Relaxed structures from a DFT study of a free-standing (101) film of 6 cation layers cut from tetragonal (P42/nmc) ZrO2; indexed on a 3.6 × 3.6 × 5.2 Å cell, with 2 H2O taken up on each face, doped with 2 La for Zr and 1 O vacancy per 45 Å² cell

They can include metastable forms, forms that only their symmetry keeps from distorting, and reference structures, such as a clean host or a free molecule. Many lattices were held, and may come from another functional. Learned potentials proposed many of the starting structures, and made any amorphous part.

A film (8 H, 2 La, 51 O and 22 Zr atoms), relaxed in r2SCAN+rVV10:
83
Lattice="7.1895 0 0 3.5947 6.3247 0 0 0 34.8" pbc="T T F"
H 1.735 2.548 7.003
H 5.33 2.506 7.005
O 5.33 1.633 7.403
O 1.733 1.658 7.363
H 3.555 0.302 7.623
H 7.094 0.303 7.625
O 3.512 0.093 8.566
O 7.143 0.094 8.568
O 5.33 3.828 8.994
O 8.924 3.837 8.971
Zr 1.735 1.536 9.363
Zr 5.33 1.548 9.411
Zr 3.532 4.587 9.67
Zr 7.13 4.588 9.669
O 3.522 2.334 10.092
O 7.137 2.335 10.094
O 8.921 6.011 10.45
O 5.326 6.02 10.46
O 3.527 4.509 11.668
O 7.128 4.511 11.669
O 1.732 1.805 12.029
O 5.328 1.819 11.987
Zr 8.921 5.847 12.512
Zr 5.327 5.867 12.525
Zr 3.529 2.624 12.601
Zr 7.126 2.625 12.594
O 7.111 0.348 13.15
O 3.541 0.353 13.138
O 5.323 3.978 13.446
O 8.925 3.988 13.459
O 3.52 2.504 14.646
O 7.134 2.507 14.633
O 5.33 6.129 14.929
O 8.917 6.085 14.959
Zr 3.539 0.62 15.547
Zr 7.112 0.623 15.538
Zr 5.327 3.796 15.497
Zr 8.918 3.834 15.532
O 3.557 4.668 16.119
O 7.092 4.651 16.138
O 1.718 1.912 16.402
O 5.342 1.934 16.389
O 3.632 0.471 17.596
O 7.026 0.47 17.623
O 8.931 4.151 17.847
O 5.306 3.969 17.927
Zr 1.705 1.711 18.42
Zr 5.324 1.759 18.488
Zr 3.557 4.897 18.5
Zr 7.092 4.891 18.527
O 7.188 2.665 19.009
O 3.437 2.621 19.058
O 5.356 6.148 19.183
O 8.879 6.169 19.49
O 3.776 4.742 20.636
O 5.336 2.295 20.717
O 6.884 4.73 20.704
O 1.671 1.756 20.774
Zr 3.441 2.748 21.311
Zr 7.163 2.749 21.449
Zr 5.286 6.066 21.397
Zr 8.875 5.878 21.523
O 6.962 0.603 22.044
O 3.607 0.708 21.953
O 8.976 3.904 22.018
O 3.736 2.905 23.348
O 6.98 3.005 23.403
O 5.442 5.701 23.361
O 8.597 5.753 23.685
Zr 3.55 0.858 24.22
Zr 9.072 3.762 24.261
La 7.039 0.623 24.632
O 1.858 1.797 24.743
La 5.431 3.897 24.978
O 5.043 1.596 25.331
O 3.268 4.701 25.355
O 6.486 6.038 25.946
O 7.745 3.739 25.985
H 7.195 5.535 26.378
H 8.04 3.048 26.591
H 1.721 0.496 26.844
O 0.836 0.879 27.115
H 0.486 0.299 27.797

A film (8 H, 2 La, 51 O and 22 Zr atoms), relaxed in r2SCAN+rVV10:
83
Lattice="7.1895 0 0 3.5947 6.3247 0 0 0 34.1" pbc="T T F"
H 1.764 2.495 7.017
H 5.36 2.465 7.017
O 1.762 1.607 7.383
O 5.357 1.589 7.41
H 3.578 0.255 7.636
H 7.134 0.255 7.637
O 3.547 0.047 8.58
O 7.168 0.047 8.581
O 5.358 3.782 9.003
O 8.952 3.789 8.988
Zr 1.763 1.491 9.384
Zr 5.357 1.499 9.417
Zr 3.56 4.54 9.683
Zr 7.156 4.541 9.682
O 3.553 2.287 10.105
O 7.161 2.288 10.107
O 5.357 5.972 10.473
O 8.951 5.966 10.465
O 3.557 4.462 11.681
O 7.157 4.463 11.682
O 1.761 1.759 12.038
O 5.357 1.771 12.008
Zr 5.357 5.818 12.539
Zr 8.951 5.801 12.527
Zr 3.558 2.577 12.617
Zr 7.155 2.578 12.607
O 3.569 0.305 13.152
O 7.143 0.301 13.164
O 5.353 3.932 13.462
O 8.956 3.941 13.473
O 7.166 2.46 14.646
O 3.55 2.457 14.661
O 5.36 6.081 14.945
O 8.948 6.039 14.972
Zr 7.143 0.579 15.55
Zr 5.357 3.751 15.513
Zr 8.949 3.786 15.547
Zr 3.569 0.573 15.562
O 3.587 4.621 16.135
O 7.124 4.603 16.152
O 1.748 1.866 16.418
O 5.374 1.887 16.403
O 3.662 0.424 17.61
O 7.061 0.424 17.637
O 5.337 3.924 17.94
O 8.963 4.103 17.863
Zr 1.737 1.664 18.438
Zr 5.36 1.713 18.5
Zr 7.123 4.842 18.545
Zr 3.587 4.852 18.51
O 7.219 2.619 19.022
O 3.472 2.573 19.074
O 5.39 6.101 19.204
O 8.912 6.122 19.497
O 3.803 4.701 20.649
O 5.375 2.236 20.733
O 6.916 4.679 20.719
O 1.699 1.711 20.795
Zr 3.479 2.702 21.317
Zr 5.32 6.017 21.422
Zr 7.193 2.704 21.485
Zr 8.92 5.838 21.524
O 3.638 0.659 21.955
O 9.01 3.857 22.022
O 7.002 0.559 22.071
O 3.812 2.879 23.344
O 6.995 2.993 23.438
O 5.493 5.616 23.383
O 8.646 5.716 23.678
Zr 3.579 0.813 24.194
Zr 9.118 3.712 24.228
O 1.849 1.739 24.551
La 7.05 0.551 24.667
La 5.478 3.859 25.043
O 5.038 1.542 25.358
O 3.281 4.631 25.382
O 7.849 3.63 26.003
O 6.453 6.056 25.952
H 7.144 6.063 26.621
H 8.235 4.202 26.673
H 1.597 0.694 26.877
H 8.01 2.037 26.881
O 0.719 1.081 27.083

A film (8 H, 2 La, 51 O and 22 Zr atoms), relaxed in r2SCAN+rVV10:
83
Lattice="7.1895 0 0 3.5947 6.3247 0 0 0 34.4" pbc="T T F"
H 1.73 2.393 7.005
H 5.327 2.399 7.003
O 1.732 1.512 7.386
O 5.327 1.517 7.381
H 3.524 0.172 7.624
H 7.131 0.173 7.624
O 7.126 6.289 8.568
O 10.717 6.289 8.568
O 5.328 3.704 8.982
O 8.924 3.702 8.985
Zr 1.735 1.411 9.391
Zr 5.33 1.412 9.384
Zr 3.532 4.459 9.669
Zr 7.126 4.458 9.67
O 3.533 2.205 10.094
O 7.125 2.204 10.092
O 5.327 5.886 10.458
O 8.92 5.887 10.455
O 3.529 4.38 11.668
O 7.123 4.379 11.669
O 1.734 1.685 12.006
O 5.328 1.684 12.009
Zr 5.328 5.727 12.525
Zr 8.923 5.728 12.519
Zr 3.531 2.496 12.592
Zr 7.126 2.494 12.601
O 3.532 0.221 13.146
O 7.124 0.223 13.135
O 5.327 3.854 13.458
O 8.919 3.856 13.456
O 3.524 2.376 14.636
O 7.127 2.373 14.645
O 5.326 5.995 14.943
O 8.925 5.986 14.946
Zr 3.534 0.502 15.539
Zr 5.324 3.675 15.519
Zr 8.926 3.683 15.515
Zr 7.123 0.495 15.55
O 3.533 4.525 16.124
O 7.121 4.538 16.107
O 1.74 1.802 16.423
O 5.313 1.808 16.422
O 7.101 0.35 17.597
O 3.548 0.352 17.618
O 5.338 3.929 17.906
O 8.909 3.944 17.888
Zr 1.739 1.635 18.481
Zr 5.32 1.619 18.508
Zr 3.528 4.786 18.518
Zr 7.123 4.795 18.461
O 3.517 2.516 19.055
O 7.136 2.477 19.125
O 5.284 6.074 19.343
O 8.966 6.06 19.398
O 7.114 4.678 20.517
O 3.552 4.614 20.608
O 5.286 1.879 20.813
O 1.774 1.834 20.852
Zr 7.129 2.754 21.373
Zr 5.349 5.906 21.414
Zr 3.531 2.726 21.493
Zr 8.896 5.855 21.476
O 7.108 0.502 22.023
O 3.537 0.435 22.109
O 5.431 3.967 22.219
O 8.839 3.951 22.267
O 6.984 2.574 23.531
O 3.65 2.731 23.632
O 5.167 5.897 23.691
O 9.042 6.013 23.915
Zr 7.158 0.683 24.272
Zr 5.364 3.831 24.269
La 8.853 3.742 24.667
La 3.466 0.599 24.768
O 6.823 4.615 25.44
O 1.338 1.534 25.547
O 5.495 1.933 25.591
O 3.777 4.781 25.625
H 5.876 2.142 26.449
H 4.068 4.906 26.532
H 2.057 0.689 27.037
H 6.414 5.654 27.094
O 2.861 0.254 27.397

A film (8 H, 2 La, 51 O and 22 Zr atoms), relaxed in r2SCAN+rVV10:
83
Lattice="7.1895 0 0 3.5947 6.3247 0 0 0 34.4" pbc="T T F"
H 1.797 2.458 6.99
H 5.393 2.466 6.99
O 1.796 1.578 7.374
O 5.393 1.583 7.367
H 3.584 0.24 7.609
H 7.19 0.24 7.61
O 3.596 0.031 8.553
O 7.185 0.031 8.554
O 5.39 3.77 8.965
O 8.985 3.769 8.971
Zr 1.796 1.478 9.379
Zr 5.391 1.477 9.37
Zr 3.594 4.524 9.654
Zr 7.187 4.524 9.654
O 3.595 2.271 10.078
O 7.186 2.271 10.08
O 5.39 5.951 10.442
O 8.982 5.952 10.442
O 3.595 4.446 11.654
O 7.183 4.446 11.654
O 5.39 1.749 11.994
O 1.797 1.75 11.988
Zr 5.393 5.787 12.509
Zr 8.985 5.794 12.505
Zr 3.593 2.561 12.578
Zr 7.188 2.561 12.581
O 3.593 0.287 13.132
O 7.189 0.29 13.118
O 5.391 3.917 13.447
O 8.98 3.921 13.437
O 3.581 2.446 14.617
O 7.189 2.443 14.63
O 5.388 6.042 14.925
O 8.992 6.045 14.927
Zr 3.595 0.565 15.525
Zr 7.191 0.563 15.51
Zr 5.394 3.748 15.515
Zr 8.994 3.74 15.499
O 3.595 4.584 16.144
O 7.197 4.598 16.101
O 1.814 1.854 16.388
O 5.352 1.872 16.392
O 7.166 0.438 17.544
O 3.579 0.405 17.6
O 8.981 3.947 17.879
O 5.415 4.006 17.905
Zr 5.405 1.628 18.461
Zr 1.807 1.708 18.451
Zr 3.599 4.873 18.488
Zr 7.221 4.852 18.473
O 3.611 2.525 19.093
O 7.192 2.544 19.133
O 9.049 6.062 19.266
O 5.253 6.19 19.329
O 7.148 4.756 20.559
O 5.397 1.828 20.745
O 3.57 4.58 20.674
O 1.824 2.126 20.938
Zr 3.724 2.696 21.444
Zr 7.122 2.838 21.377
La 5.337 5.998 21.635
La 9.034 5.867 21.67
O 5.351 3.701 22.491
O 3.642 0.725 22.561
O 7.195 1.176 22.645
O 7.976 4.004 22.963
O 3.167 2.931 23.604
O 10.115 5.387 23.996
O 5.447 5.897 24.314
Zr 3.302 1.035 24.539
Zr 4.869 3.914 24.478
Zr 7.082 0.874 24.702
O 5.254 1.814 24.717
Zr 8.773 3.97 24.749
O 1.564 1.938 25.279
O 6.696 3.714 25.602
O 7.949 5.864 25.752
O 3.434 3.822 26.073
H 6.807 4.535 26.117
H 8.697 6.226 26.283
H 3.462 4.662 26.585
O 6.816 0.109 26.651
H 7.095 0.627 27.41

A film (8 H, 2 La, 51 O and 22 Zr atoms), relaxed in r2SCAN+rVV10:
83
Lattice="7.1895 0 0 3.5947 6.3247 0 0 0 34.2" pbc="T T F"
H 1.818 2.428 6.993
H 5.414 2.44 6.991
O 1.817 1.548 7.377
O 5.414 1.556 7.365
H 3.602 0.211 7.61
H 7.215 0.211 7.611
O 0.015 0.002 8.555
O 3.62 0.002 8.554
O 5.407 3.742 8.966
O 9.002 3.739 8.973
Zr 1.813 1.449 9.383
Zr 5.408 1.447 9.369
Zr 3.609 4.496 9.656
Zr 7.202 4.496 9.656
O 3.614 2.243 10.079
O 7.203 2.243 10.082
O 5.413 5.922 10.443
O 9.005 5.923 10.443
O 3.614 4.418 11.656
O 7.204 4.418 11.655
O 1.815 1.721 11.987
O 5.407 1.719 11.997
Zr 5.413 5.758 12.511
Zr 9.006 5.763 12.508
Zr 3.61 2.533 12.578
Zr 7.205 2.532 12.582
O 3.613 0.256 13.139
O 7.209 0.263 13.117
O 5.414 3.887 13.446
O 9 3.89 13.439
O 3.602 2.418 14.616
O 7.215 2.414 14.633
O 5.402 6.01 14.927
O 9.014 6.007 14.928
Zr 3.614 0.534 15.522
Zr 7.207 0.534 15.514
Zr 5.41 3.715 15.513
Zr 9.008 3.708 15.503
O 7.21 4.575 16.096
O 3.614 4.542 16.161
O 1.841 1.822 16.391
O 5.376 1.834 16.381
O 7.18 0.399 17.542
O 3.618 0.378 17.603
O 5.443 3.945 17.896
O 8.982 3.925 17.878
Zr 5.42 1.611 18.454
Zr 1.836 1.664 18.458
Zr 3.611 4.824 18.484
Zr 7.22 4.823 18.467
O 3.627 2.535 19.059
O 7.22 2.479 19.146
O 9.078 6.045 19.284
O 5.302 6.107 19.282
O 7.177 4.674 20.555
O 3.596 4.564 20.734
O 5.397 1.861 20.753
O 1.871 1.996 20.866
Zr 7.197 2.77 21.374
Zr 3.72 2.683 21.492
La 5.381 5.947 21.598
La 9.013 5.901 21.66
O 3.615 0.769 22.483
O 5.593 3.651 22.568
O 7.171 1.003 22.766
O 8.386 3.839 22.766
O 3.466 2.937 23.657
O 5.492 5.91 24.186
O 8.845 6.092 24.38
Zr 3.454 0.997 24.535
Zr 5.236 3.883 24.565
Zr 8.939 3.908 24.655
Zr 7.27 0.45 24.834
O 1.654 1.889 25.211
O 7.054 3.952 25.448
O 3.568 4.781 25.417
O 4.828 2.152 25.674
H 5.529 1.756 26.304
H 7.035 5.284 26.334
O 6.995 6.259 26.596
O 6.698 0.967 26.77
H 4.186 0.121 27.126
H 7.312 1.563 27.209

A film (8 H, 2 La, 51 O and 22 Zr atoms), relaxed in r2SCAN+rVV10:
83
Lattice="7.1895 0 0 3.5947 6.3247 0 0 0 35" pbc="T T F"
H 1.785 2.379 7.018
H 5.376 2.424 7.027
O 1.785 1.509 7.423
O 5.376 1.534 7.388
H 7.203 0.172 7.648
H 3.551 0.173 7.651
O 7.192 6.293 8.595
O 10.753 6.293 8.592
O 5.377 3.716 9.001
O 8.972 3.705 9.024
Zr 1.783 1.428 9.43
Zr 5.377 1.415 9.389
Zr 3.581 4.465 9.701
Zr 7.172 4.463 9.701
O 3.59 2.211 10.119
O 7.165 2.211 10.116
O 5.374 5.893 10.48
O 8.974 5.902 10.491
O 3.584 4.386 11.7
O 7.165 4.386 11.699
O 1.783 1.698 12.018
O 5.38 1.697 12.076
Zr 5.378 5.741 12.538
Zr 3.575 2.505 12.641
Zr 7.184 2.506 12.638
Zr 8.977 5.747 12.556
O 3.573 0.233 13.161
O 7.188 0.228 13.185
O 5.369 3.878 13.503
O 8.97 3.872 13.486
O 3.519 2.382 14.686
O 7.216 2.388 14.668
O 5.39 6.011 15.016
O 8.972 5.996 14.972
Zr 5.392 3.754 15.548
Zr 3.598 0.509 15.582
Zr 7.176 0.512 15.605
Zr 8.979 3.684 15.553
O 3.58 4.553 16.137
O 7.198 4.527 16.21
O 5.399 1.836 16.368
O 1.707 1.853 16.556
O 3.615 0.397 17.594
O 7.038 0.32 17.682
O 5.354 3.954 17.908
O 9.034 4.016 18.086
Zr 5.405 1.669 18.382
Zr 1.805 1.722 18.64
Zr 3.658 4.817 18.607
Zr 7.177 4.83 18.601
O 7.131 2.564 19.027
O 3.688 2.506 19.249
O 5.439 6.094 19.349
O 8.695 6.249 19.515
O 3.471 4.844 20.698
O 7.226 4.6 20.775
O 1.676 1.926 20.975
Zr 8.882 5.788 21.474
O 6.104 1.339 21.575
La 5.285 6.01 21.741
La 3.773 2.656 21.773
Zr 7.35 2.861 22.007
O 3.755 0.363 22.53
O 9.088 4.094 22.711
O 5.592 3.877 22.811
O 7.679 2.247 23.882
O 3.697 2.514 24.224
O 5.394 6.167 24.389
O 9.297 6.233 24.409
Zr 3.776 0.474 24.727
Zr 5.39 3.941 24.848
Zr 9.164 3.866 24.795
O 7.321 4.682 25.226
Zr 7.359 0.697 25.44
O 3.7 4.675 25.627
O 5.903 2.301 26.014
O 1.64 2.294 26.149
H 5.211 1.899 26.594
H 2.339 1.966 26.744
O 3.827 0.873 26.761
H 3.929 0.204 27.442
O 7.338 0.333 27.389
H 7.415 1.086 27.982

A film (8 H, 2 La, 51 O and 22 Zr atoms), relaxed in r2SCAN+rVV10:
83
Lattice="7.1895 0 0 3.5947 6.3247 0 0 0 34.6" pbc="T T F"
H 1.779 2.378 6.979
H 5.37 2.466 6.979
O 5.37 1.57 7.325
O 1.781 1.518 7.403
H 3.519 0.197 7.612
H 7.233 0.195 7.607
O 10.732 6.312 8.547
O 7.205 6.314 8.552
O 5.377 3.742 8.948
O 8.972 3.723 8.994
Zr 5.377 1.434 9.322
Zr 1.784 1.454 9.414
Zr 3.583 4.487 9.658
Zr 7.172 4.485 9.658
O 3.599 2.233 10.079
O 7.156 2.232 10.075
O 5.371 5.912 10.437
O 8.972 5.929 10.448
O 3.582 4.409 11.657
O 7.163 4.408 11.656
O 1.783 1.724 11.959
O 5.379 1.714 12.054
Zr 5.377 5.76 12.497
Zr 8.977 5.774 12.511
Zr 3.574 2.528 12.6
Zr 7.184 2.528 12.594
O 3.567 0.254 13.12
O 7.192 0.251 13.141
O 8.968 3.894 13.442
O 5.365 3.902 13.462
O 3.512 2.403 14.644
O 7.215 2.411 14.624
O 8.972 6.019 14.928
O 5.389 6.034 14.979
Zr 3.599 0.532 15.54
Zr 8.978 3.707 15.508
Zr 5.393 3.779 15.508
Zr 7.175 0.536 15.564
O 3.578 4.574 16.097
O 7.198 4.552 16.166
O 5.396 1.86 16.324
O 1.701 1.879 16.516
O 7.032 0.342 17.64
O 3.613 0.421 17.552
O 5.356 3.979 17.866
O 9.03 4.044 18.052
Zr 5.403 1.694 18.339
Zr 1.802 1.748 18.599
Zr 3.658 4.838 18.567
Zr 7.175 4.857 18.563
O 7.127 2.586 18.992
O 3.686 2.534 19.202
O 5.436 6.119 19.307
O 8.685 6.283 19.481
O 7.224 4.625 20.734
O 3.469 4.868 20.657
O 1.679 1.95 20.932
Zr 8.88 5.814 21.437
O 6.109 1.358 21.545
La 3.777 2.675 21.73
La 5.286 6.033 21.702
Zr 7.353 2.885 21.961
O 3.755 0.382 22.501
O 9.092 4.119 22.667
O 5.592 3.898 22.768
O 7.687 2.279 23.836
O 3.703 2.543 24.173
O 5.376 6.177 24.352
O 9.288 6.24 24.392
Zr 3.76 0.506 24.717
Zr 9.151 3.889 24.743
Zr 5.382 3.953 24.804
O 7.308 4.698 25.181
Zr 7.354 0.713 25.405
O 3.692 4.676 25.63
O 5.897 2.309 25.964
O 1.648 2.284 26.065
H 5.246 1.916 26.59
O 3.854 0.843 26.739
H 2.209 2.016 26.808
H 3.92 0.189 27.437
O 0.237 0.393 27.367
H 3.738 5.795 27.621

A film (8 H, 2 La, 51 O and 22 Zr atoms), relaxed in r2SCAN+rVV10:
83
Lattice="7.1895 0 0 3.5947 6.3247 0 0 0 34.2" pbc="T T F"
H 1.819 2.4 7.005
H 5.412 2.389 7.007
O 1.82 1.516 7.38
O 5.414 1.509 7.391
H 3.621 0.172 7.625
H 7.2 0.171 7.624
O 3.62 6.287 8.568
O 7.206 6.287 8.569
O 5.414 3.7 8.987
O 9.009 3.702 8.98
Zr 1.819 1.408 9.383
Zr 5.414 1.409 9.396
Zr 3.616 4.456 9.67
Zr 7.213 4.456 9.67
O 3.614 2.203 10.094
O 7.214 2.203 10.095
O 5.41 5.883 10.457
O 9.008 5.882 10.458
O 3.611 4.377 11.67
O 7.213 4.378 11.669
O 1.819 1.68 12.011
O 5.413 1.681 12.002
Zr 5.412 5.723 12.521
Zr 9.009 5.717 12.526
Zr 3.616 2.493 12.597
Zr 7.21 2.493 12.593
O 3.616 0.219 13.141
O 7.211 0.219 13.143
O 9.005 3.847 13.463
O 5.411 3.851 13.453
O 3.622 2.375 14.641
O 7.194 2.375 14.636
O 5.414 5.97 14.943
O 9.01 5.973 14.941
Zr 3.618 0.491 15.527
Zr 7.214 0.496 15.536
Zr 5.422 3.67 15.516
Zr 9.009 3.678 15.531
O 3.621 4.521 16.136
O 7.214 4.518 16.145
O 1.797 1.8 16.398
O 5.415 1.782 16.406
O 3.577 0.351 17.569
O 7.209 0.351 17.602
O 5.422 3.881 17.895
O 9.012 3.919 17.924
Zr 1.837 1.555 18.469
Zr 5.43 1.639 18.467
Zr 3.637 4.783 18.481
Zr 7.209 4.804 18.518
O 3.628 2.46 19.12
O 7.229 2.461 19.148
O 5.429 5.993 19.291
O 8.923 6.102 19.307
O 3.571 4.613 20.576
O 1.852 1.77 20.749
O 7.176 4.565 20.713
O 5.431 2.035 20.935
Zr 7.363 2.645 21.43
Zr 3.566 2.73 21.408
La 8.979 5.956 21.627
La 5.381 5.796 21.699
O 7.255 0.802 22.455
O 9.037 3.651 22.498
O 3.546 0.875 22.744
O 4.533 3.757 22.95
O 6.959 2.952 23.743
O 9.157 5.941 24.162
O 5.16 5.925 24.344
Zr 7.134 0.999 24.547
Zr 8.804 3.915 24.523
Zr 5.322 3.875 24.75
Zr 3.54 0.549 24.797
O 1.952 1.989 24.924
O 5.108 1.874 25.33
O 7.169 4.815 25.437
O 3.407 4.143 25.781
H 3.454 5.041 26.196
O 7.368 0.399 26.579
H 1.881 0.598 27.006
O 2.869 0.735 27.048
H 6.693 0.7 27.195
H 2.958 1.688 27.191

A film (8 H, 2 La, 51 O and 22 Zr atoms), relaxed in r2SCAN+rVV10:
83
Lattice="7.1895 0 0 3.5947 6.3247 0 0 0 34.5" pbc="T T F"
H 4.84 2.018 7.004
H 1.76 2.584 7.018
O 1.798 1.654 7.259
H 7.081 0.176 7.64
O 5.172 1.34 7.596
H 3.809 0.18 7.813
O 6.82 6.098 8.489
O 0.083 0.037 8.577
O 9.097 3.743 8.907
Zr 1.866 1.389 9.243
O 5.45 3.687 9.15
Zr 5.52 1.544 9.591
Zr 3.669 4.511 9.707
Zr 7.34 4.461 9.662
O 3.59 2.135 10.145
O 7.368 2.27 10.154
O 8.941 5.913 10.345
O 5.188 5.995 10.6
O 3.398 4.331 11.673
O 7.219 4.474 11.667
O 5.478 1.72 11.915
O 1.83 1.718 12.331
Zr 9.013 5.737 12.417
Zr 5.425 5.862 12.644
Zr 3.699 2.508 12.67
Zr 7.241 2.62 12.705
O 7.075 0.212 13.307
O 3.76 0.276 13.289
O 5.366 3.857 13.322
O 8.846 4.071 13.598
O 3.445 2.426 14.746
O 7.297 2.412 14.769
O 5.405 6.122 14.897
Zr 8.964 3.618 15.629
La 5.37 3.748 15.632
Zr 3.473 0.567 15.808
Zr 7.3 0.557 15.786
O 3.278 4.911 15.828
O 7.454 4.897 15.927
O 5.384 1.298 16.249
O 1.796 1.731 16.656
O 0.146 0.216 17.893
O 3.445 0.237 17.919
O 9.007 4.045 17.966
O 5.389 3.974 18.137
La 5.395 1.541 18.747
Zr 1.8 1.488 18.789
Zr 3.559 4.687 19.011
Zr 7.249 4.679 18.975
O 7.39 2.567 19.445
O 3.398 2.561 19.482
O 5.365 6.042 19.829
O 8.99 5.78 19.85
O 7.07 4.529 21.024
O 3.703 4.535 21.058
O 5.407 1.823 21.311
O 1.781 1.784 21.453
Zr 5.391 5.882 21.884
Zr 8.991 5.891 21.911
Zr 3.59 2.63 21.979
Zr 7.187 2.66 21.979
O 3.621 0.371 22.453
O 7.163 0.35 22.544
O 8.975 4.009 22.789
O 5.402 3.981 22.857
O 3.564 2.485 24.031
O 7.216 2.499 24.04
O 5.412 6.176 24.399
O 8.963 6.163 24.408
Zr 5.395 3.925 24.837
Zr 8.983 3.913 24.81
Zr 7.189 0.626 25.051
Zr 3.59 0.647 25.159
O 3.59 4.685 25.484
O 7.193 4.662 25.536
O 1.84 2.097 25.936
O 5.35 2.085 25.917
H 1.726 1.89 26.874
H 5.464 1.866 26.853
O 7.186 0.573 27.065
O 3.591 0.503 27.155
H 7.207 5.928 27.492
H 3.582 6.04 27.496

A film (8 H, 2 La, 51 O and 22 Zr atoms), relaxed in r2SCAN+rVV10:
83
Lattice="7.1895 0 0 3.5947 6.3247 0 0 0 34.5" pbc="T T F"
H 1.282 2.01 7.001
H 5.355 2.561 7.02
O 5.387 1.631 7.262
H 3.497 0.155 7.647
O 1.592 1.323 7.595
H 0.219 0.161 7.807
O 10.428 6.083 8.492
O 3.686 0.013 8.585
O 5.505 3.723 8.912
O 9.052 3.667 9.149
Zr 5.466 1.369 9.246
Zr 1.931 1.522 9.59
Zr 3.749 4.442 9.666
Zr 7.269 4.487 9.711
O 7.193 2.12 10.142
O 3.777 2.248 10.159
O 5.353 5.893 10.35
O 8.801 5.972 10.601
O 7.007 4.313 11.677
O 3.635 4.451 11.672
O 1.888 1.7 11.919
O 5.434 1.697 12.331
Zr 5.426 5.716 12.421
Zr 9.028 5.84 12.646
Zr 7.3 2.489 12.678
Zr 3.652 2.596 12.706
O 3.49 0.192 13.309
O 0.174 0.255 13.294
O 8.972 3.836 13.326
O 5.269 4.048 13.6
O 3.714 2.39 14.771
O 7.052 2.405 14.751
O 9.01 6.101 14.9
Zr 5.382 3.596 15.633
La 8.977 3.726 15.635
Zr 3.717 0.535 15.787
Zr 7.08 0.545 15.811
O 6.885 4.889 15.834
O 3.872 4.876 15.926
O 1.801 1.276 16.251
O 5.401 1.71 16.659
O 3.752 0.195 17.896
O 7.051 0.216 17.921
O 5.421 4.023 17.967
O 8.995 3.952 18.137
La 1.811 1.519 18.747
Zr 5.405 1.467 18.793
Zr 3.664 4.659 18.979
Zr 7.164 4.665 19.009
O 3.806 2.546 19.449
O 7.004 2.54 19.48
O 5.405 5.758 19.85
O 8.974 6.018 19.829
O 3.487 4.508 21.027
O 7.307 4.513 21.056
O 1.822 1.801 21.309
O 5.389 1.761 21.449
Zr 5.408 5.868 21.91
Zr 8.997 5.859 21.884
Zr 3.605 2.636 21.975
Zr 7.198 2.608 21.977
O 3.58 0.329 22.54
O 7.228 0.348 22.455
O 5.393 3.985 22.788
O 9.005 3.958 22.855
O 3.632 2.477 24.037
O 7.17 2.461 24.03
O 5.383 6.139 24.406
O 9.017 6.152 24.397
Zr 5.401 3.889 24.809
Zr 9.003 3.901 24.835
Zr 3.607 0.605 25.056
Zr 7.198 0.622 25.152
O 3.61 4.64 25.534
O 7.197 4.659 25.485
O 1.774 2.061 25.914
O 5.436 2.072 25.933
H 1.869 1.844 26.852
H 5.344 1.867 26.873
O 3.603 0.54 27.069
O 7.198 0.489 27.149
H 3.62 5.919 27.499
H 7.184 6.001 27.489

A film (8 H, 2 La, 51 O and 22 Zr atoms), relaxed in r2SCAN+rVV10:
83
Lattice="7.1895 0 0 3.5947 6.3247 0 0 0 34.6" pbc="T T F"
H 4.866 2.001 7.047
H 1.765 2.537 6.989
O 1.844 1.614 7.244
O 5.203 1.305 7.615
H 6.989 0.116 7.668
H 3.855 0.131 7.8
O 6.875 6.064 8.493
O 3.651 6.305 8.59
O 9.094 3.717 8.933
O 5.443 3.629 9.143
Zr 1.874 1.353 9.224
Zr 5.52 1.479 9.622
Zr 7.314 4.413 9.675
Zr 3.676 4.46 9.729
O 7.37 2.221 10.117
O 3.585 2.1 10.167
O 8.947 5.842 10.44
O 5.23 5.958 10.529
O 3.553 4.323 11.725
O 7.084 4.376 11.684
O 5.518 1.731 11.938
O 1.783 1.643 12.342
Zr 9.034 5.674 12.495
Zr 5.468 5.753 12.566
Zr 3.676 2.427 12.693
Zr 7.234 2.577 12.753
O 3.731 0.259 13.011
O 7.143 0.142 13.361
O 5.345 3.81 13.537
O 8.824 3.94 13.505
O 3.604 2.326 14.756
O 5.579 6.035 14.792
O 7.05 2.364 14.871
O 9.007 6.109 15.382
Zr 7.397 0.389 15.499
Zr 5.389 3.652 15.606
La 8.951 3.685 15.83
Zr 3.616 0.524 15.934
O 3.879 4.805 16.478
O 6.891 4.685 16.572
O 1.73 1.38 16.7
O 4.975 2.064 16.86
O 3.617 0.398 18.077
O 8.728 3.56 18.362
O 7.113 0.9 18.534
Zr 1.856 1.487 18.797
Zr 5.231 1.584 18.934
O 5.706 3.547 18.883
La 3.626 4.742 18.991
Zr 7.211 4.809 19.01
O 3.446 2.386 19.751
O 5.535 6.002 19.915
O 8.863 5.983 19.89
O 7.45 4.238 20.97
O 5.435 1.945 21.274
O 1.569 1.782 21.414
O 3.613 4.587 21.35
Zr 8.868 5.738 21.928
Zr 3.48 2.545 21.958
Zr 5.182 5.966 22.016
Zr 7.083 2.669 22.232
O 3.523 0.348 22.259
O 6.975 0.414 22.74
O 8.929 3.911 22.997
O 5.662 4.16 22.967
O 3.864 2.4 23.991
O 7.176 2.517 24.323
O 1.733 0.045 24.428
O 8.723 6.131 24.512
Zr 5.257 3.876 24.906
Zr 6.98 0.553 25.048
Zr 8.735 3.986 24.992
Zr 3.453 0.717 25.384
O 3.49 4.738 25.433
O 6.972 4.699 25.742
O 5.266 2.027 26.071
O 2.165 2.382 26.144
H 1.554 1.943 26.78
O 7.435 0.766 27.017
H 5.416 1.922 27.019
O 3.474 0.454 27.375
H 0.703 0.143 27.587
H 7.127 5.848 27.611
